Calculated properties

Al3NP2 (P3m1), at 10 GPa by SCAN+rVV10 => volume 15.5 Å³/atom
Ba3Ca (P4/mmm) by WC (remark: doubtful) => mean Fermi velocity 2.710 10⁵ m/s
MgCd₃SeTe₂S (Pm, monoclinic) by PET-OMat-S (machine-learned potential) => volume 31.4 Å³/atom
TaRuAs (F-43m, cubic) by PBEsol (remark: doubtful) => mean electronic relative permittivity 19.98, mean lattice thermal conductivity at 300 K 27.88 W/(m K), mean lattice thermal conductivity at 300 K with a single isotope of each element 28.40 W/(m K), long-wavelength refractive index (mean over directions) 4.470
Fe2CoNi3 (P2/m) by LDA => net moment 1.41 μB/atom
La₂Si (Cmcm, orthorhombic) by HSE06 => calculated band gap 0.00 eV
TiRu₂Al₃ (P4/mmm, tetragonal) by vdW-DF-cx => density of states within about 0.2 eV of the Fermi level 0.743 states/eV per atom
YZrCo₃Al (R3m, rhombohedral) by PET-OMat-S (machine-learned potential) => volume 15.2 Å³/atom